Crystal & Space group & Functional & Computed VBM–CBM gap [eV] & lab value \\
\hline
orthorhombic Cr$_{2}$S$_{3}$ & Fddd & r²SCAN & 0.6 & Cr2S3 (phase not stated): band gap = 0.9 eV \\
rhombohedral Ca$_{2}$LuNbO$_{6}$ & R3 & r²SCANh & 5.2 & - \\
Mn2Ag & I4/mmm & r²SCAN & 0.0 & - \\
Ca2VN3 & C2/c & evGW0 & 3.2 & - \\
rhombohedral Fe$_{2}$Co$_{2}$Al & R$\bar{3}$m & r²SCAN & 0.0 & - \\
tetragonal LiScSe$_{2}$ & P4$_{2}$/mmc & HSE & 1.6 & - \\
monoclinic LiSi$_{2}$BN$_{4}$ & Pc & GGA-PBE & 4.4 & - \\
hexagonal NaTaSe$_{2}$ & P$\bar{6}$m2 & HSE & 0.8 & - \\